Computed values

[DFT-HSE06] P42/nmc ZrO2 containing 6.25 cation% Gd, 6.25 cation% Ga and compensating vacancies on 3.12% of O sites, stress-free, Zr28Gd2Ga2O62 SQS supercell, one configuration (remark: the same calculation in r2SCAN+rVV10 missed its lab check): tr(ε^S)/3 (static, relative) = 31.6, smallest principal component of the clamped static dielectric tensor = 28.8, intermediate principal component of the static permittivity tensor (clamped) = 29.9, maximum principal static dielectric constant, strain-clamped = 36.1